1. Fe4Ni2InGa (space group P-4m2): r2SCAN net magnetic moment μ 1.37 Bohr magnetons per atom